First-principles data

zinc-blende InP (F-43m), As on In's site, charge +1, 1 unpaired electron by r²SCAN => distance between As and its nearest P neighbour 2.46 Å, k_stretch(As–P) for the nearest P 3.3 eV/Å², distance from As to each of its 2nd to 4th closest P neighbours 2.48 Å, k_stretch(As–P) for the 2nd–4th closest P atoms to As 2.8 eV/Å²